Computed values

Formula & Symmetry & Case & observed & Method & Result \\
\hline
CdMgSSe & #156 & - & - & GGA-PBEsol & ρ 4.045 g/cm3; avg. NN distance r$_{NN}$ 2.498 Å; length of lattice vector a 4.174 Å; unit cell dimension c 6.740 Å; average Mg-site bond length (4 nearest neighbors) 2.528 Å \\
ordered Zr$_{0.25}$Hf$_{0.75}$Si & #47 & - & - & GGA-PBEsol & ρ 8.960 g/cm3; avg. NN distance r$_{NN}$ 2.713 Å; length of lattice vector a 3.861 Å; unit cell dimension b 4.639 Å; unit cell dimension c 7.646 Å; mean first-shell distance at the Hf site 2.906 Å \\
Hf6CO & P312 & - & - & GGA-PBEsol & ρ 13.26 g/cm3; avg. NN distance r$_{NN}$ 2.225 Å; length of lattice vector a 5.535 Å; unit cell dimension c 5.187 Å; average Hf-site bond length (2 nearest neighbors) 2.233 Å \\
PdTi3Ge2Si2 & Pm & - & - & GGA-PBEsol & ρ 5.997 g/cm3; avg. NN distance r$_{NN}$ 2.545 Å; length of lattice vector a 6.027 Å; unit cell dimension b 2.971 Å; unit cell dimension c 6.983 Å; interaxial angle β in the conventional cell 90.70 ° \\
ZrTi$_{2}$NbO$_{8}$ & #2 & - & - & GGA-PBE & ρ 4.845 g/cm3; avg. NN distance r$_{NN}$ 2.001 Å; length of lattice vector a 4.777 Å; unit cell dimension b 5.661 Å; unit cell dimension c 5.669 Å; average Nb-site bond length (6 nearest neighbors) 2.016 Å \\
cubic perovskite SrCoO$_{3}$ & - & (001)-plane biaxial strain: -1% & unstrained SrCoO3 (perovskite, Pm-3m): density 5.605 g/cm³ (from unit-cell volume) & GGA-PBEsol & ρ 6.031 g/cm3; avg. NN distance r$_{NN}$ 2.035 Å; min. Sr–1NN distance 2.647 Å; longest Sr–X distance (X = first-shell neighbor) 2.675 Å; lattice strain Δd/d$_{0}$ of the (001) planes 1.112 % \\
GeSb$_{2}$Te$_{4}$ & #160 & - & GeSb2Te4 (stable, layered, R-3m): density 6.467 g/cm³ (calculated from lattice parameters) & rVV10 & ρ 5.986 g/cm3; avg. NN distance r$_{NN}$ 3.029 Å; length of lattice vector a 4.355 Å; unit cell dimension c 41.89 Å; average Sb-site bond length (6 nearest neighbors) 3.146 Å \\
HfTa$_{2}$TiO$_{8}$ & #65 & - & - & GGA-PBE & ρ 8.295 g/cm3; avg. NN distance r$_{NN}$ 2.035 Å; length of lattice vector a 6.759 Å; unit cell dimension b 6.889 Å; unit cell dimension c 6.160 Å; average Ta-site bond length (6 nearest neighbors) 2.043 Å \\
In$_{4}$SbBi$_{3}$ & #51 & Pmma-ordered, unlike-pair fraction 50% & - & GGA-PBE & ρ 8.085 g/cm3; avg. NN distance r$_{NN}$ 3.118 Å; length of lattice vector a 6.983 Å; unit cell dimension b 6.983 Å; unit cell dimension c 10.18 Å \\
InAlO3 & C2/m & - & - & r²SCAN & ρ 5.792 g/cm3; avg. NN distance r$_{NN}$ 1.924 Å; length of lattice vector a 11.18 Å; unit cell dimension b 3.050 Å; unit cell dimension c 6.588 Å; interaxial angle β in the conventional cell 104.3 ° \\
Mn$_{2}$Rh$_{2}$SbIn$_{3}$ & #6 & - & - & GGA-PBE & ρ 8.851 g/cm3; avg. NN distance r$_{NN}$ 2.734 Å; length of lattice vector a 5.545 Å; unit cell dimension b 4.460 Å; unit cell dimension c 11.87 Å; interaxial angle β in the conventional cell 91.99 ° \\
rocksalt PbS & - & -0.75% [001] uniaxial strain & unstrained PbS (galena, Fm-3m): density 7.597 g/cm³ (298 K) & GGA-PBEsol & ρ 7.767 g/cm3; avg. NN distance r$_{NN}$ 2.930 Å; min. S–1NN distance 2.930 Å; longest S–X distance (X = first-shell neighbor) 2.954 Å; ⟨ε$_{⊥}$⟩ 0.072 % \\
Ge & #139 & - & Ge (Fd-3m): density 5.33 g/cm³ (300 K) & GGA-PBEsol & ρ 4.985 g/cm3; avg. NN distance r$_{NN}$ 2.448 Å; length of lattice vector a 6.939 Å; unit cell dimension c 4.020 Å; average Ge-site bond length (4 nearest neighbors) 2.465 Å \\
SnHfO$_{4}$ & #113 & - & - & GGA-PBEsol & ρ 8.084 g/cm3; avg. NN distance r$_{NN}$ 2.070 Å; length of lattice vector a 4.800 Å; unit cell dimension c 6.441 Å; average Hf-site bond length (6 nearest neighbors) 2.083 Å \\
cuprite-type Ag$_{2}$O & - & -0.75% [110] uniaxial strain & unstrained Ag2O (Pn-3m): density 7.14 g/cm³ (298 K) & GGA-PBEsol & ρ 7.394 g/cm3; avg. NN distance r$_{NN}$ 2.037 Å; min. O–1NN distance 2.036 Å; longest O–X distance (X = first-shell neighbor) 2.038 Å; ⟨ε$_{⊥}$⟩ 0.393 % \\
ordered Zr$_{0.5}$Hf$_{0.5}$S$_{2}$ & #123 & - & - & GGA-PBEsol & ρ 5.623 g/cm3; avg. NN distance r$_{NN}$ 2.667 Å; length of lattice vector a 4.364 Å; unit cell dimension c 6.171 Å; average S-site bond length (4 nearest neighbors) 2.672 Å \\
VMo$_{3}$Se$_{8}$ & #44 & - & - & r2SCAN+rVV10 & ρ 6.545 g/cm3; avg. NN distance r$_{NN}$ 2.510 Å; length of lattice vector a 3.313 Å; unit cell dimension b 25.84 Å; unit cell dimension c 5.752 Å; average V-site bond length (6 nearest neighbors) 2.482 Å \\
Mn$_{2}$NiAgSb$_{2}$ & #160 & - & - & GGA-PBEsol & ρ 7.664 g/cm3; avg. NN distance r$_{NN}$ 2.547 Å; length of lattice vector a 4.276 Å; unit cell dimension c 21.34 Å; average Ag-site bond length (8 nearest neighbors) 2.713 Å \\
CSi$_{3}$ & #44 & - & - & GGA-PBEsol & ρ 2.712 g/cm3; avg. NN distance r$_{NN}$ 1.976 Å; length of lattice vector a 3.353 Å; unit cell dimension b 11.48 Å; unit cell dimension c 6.123 Å; average C-site bond length (4 nearest neighbors) 1.922 Å \\
Hf$_{2}$PtNiSi$_{2}$ & #11 & - & - & GGA-PBEsol & ρ 12.31 g/cm3; avg. NN distance r$_{NN}$ 2.478 Å; length of lattice vector a 6.447 Å; unit cell dimension b 3.815 Å; unit cell dimension c 7.319 Å; interaxial angle β in the conventional cell 90.77 ° \\
In$_{2}$GaN$_{3}$ & #156 & - & - & r²SCAN & ρ 6.663 g/cm3; avg. NN distance r$_{NN}$ 2.047 Å; length of lattice vector a 3.415 Å; unit cell dimension c 8.422 Å; average N-site bond length (4 nearest neighbors) 2.098 Å \\
ScGaN2 & Fd-3m & - & - & GGA-PBEsol & ρ 5.744 g/cm3; avg. NN distance r$_{NN}$ 2.163 Å; length of lattice vector a 8.707 Å \\
ordered GaP$_{0.5}$Sb$_{0.5}$ & #115 & - & - & GGA-PBE & ρ 4.820 g/cm3; avg. NN distance r$_{NN}$ 2.496 Å; length of lattice vector a 4.138 Å; unit cell dimension c 5.878 Å; average Ga-site bond length (4 nearest neighbors) 2.541 Å \\
ZrPtGe & #216 & - & - & GGA-PBEsol & ρ 10.33 g/cm3; avg. NN distance r$_{NN}$ 2.656 Å; length of lattice vector a 6.133 Å; average Zr-site bond length (4 nearest neighbors) 2.656 Å \\
V$_{3}$Sb$_{7}$ & #229 & - & - & r²SCAN & ρ 7.662 g/cm3; avg. NN distance r$_{NN}$ 2.784 Å; length of lattice vector a 9.551 Å; average V-site bond length (9 nearest neighbors) 2.801 Å \\
Sn$_{3}$C$_{2}$ & #44 & - & - & rev-vdW-DF2 & ρ 6.631 g/cm3; avg. NN distance r$_{NN}$ 2.306 Å; length of lattice vector a 3.081 Å; unit cell dimension b 3.097 Å; unit cell dimension c 39.92 Å; mean first-shell distance at the Sn site 2.622 Å \\
CsRbZrCl$_{6}$ & #216 & +1.6% [110] uniaxial strain & - & GGA-PBE & ρ 2.889 g/cm3; avg. NN distance r$_{NN}$ 2.764 Å; min. Cs–1NN distance 3.744 Å; longest Cs–X distance (X = first-shell neighbor) 3.811 Å; ⟨ε$_{⊥}$⟩ -0.429 % \\
NiSi & #194 & - & NiSi (orthorhombic, Pnma): density 5.97 g/cm³ (calculated from X-ray lattice constants) & GGA-PBEsol & ρ 4.818 g/cm3; avg. NN distance r$_{NN}$ 2.227 Å; length of lattice vector a 3.938 Å; unit cell dimension c 4.455 Å; d$_{min}$(Ni–any atom) 2.227 Å \\
rock-salt SiC & Fm-3m & +2% biaxial strain in the (001) plane & unstrained SiC (phase not stated): density 3.2 g/cm³ (fiber) & GGA-PBEsol & ρ 3.949 g/cm3; avg. NN distance r$_{NN}$ 1.989 Å; min. Si–1NN distance 1.989 Å; longest Si–X distance (X = first-shell neighbor) 2.059 Å; lattice strain Δd/d$_{0}$ of the (001) planes -1.478 % \\
BaPbTi$_{2}$O$_{6}$ & #123 & - & - & r²SCAN & ρ 7.123 g/cm3; avg. NN distance r$_{NN}$ 2.141 Å; length of lattice vector a 3.971 Å; unit cell dimension c 7.929 Å; average Ti-site bond length (6 nearest neighbors) 1.984 Å \\
PbMnTiO$_{4}$ & #107 & - & - & rev-vdW-DF2 & ρ 7.005 g/cm3; avg. NN distance r$_{NN}$ 2.005 Å; length of lattice vector a 3.620 Å; unit cell dimension c 13.53 Å; average Mn-site bond length (4 nearest neighbors) 1.849 Å \\
Hf$_{2}$ZrGeO$_{8}$ & #25 & - & - & DFT-LDA & ρ 8.600 g/cm3; avg. NN distance r$_{NN}$ 1.995 Å; length of lattice vector a 3.476 Å; unit cell dimension b 3.484 Å; unit cell dimension c 10.35 Å; average Ge-site bond length (4 nearest neighbors) 1.953 Å \\